Simulation summary

Crystal; System; Method; Remark; Potential energy (relative to the slab at rest and the projectile far away) [eV]
Si(111), with one H on each top Si atom, after 7.8 exchanges per nm² of H for Cl; one impact of a neutral 25 eV Ar atom, incident along the normal, on a line that passes 1.72 Å from Cl 2.1 Å above the top and 1.72 Å from Si at the top, slab at 0 K, at the moment of the greatest force on the projectile; r²SCAN; "not checked against measurements; one trajectory, not a mean"; 5.52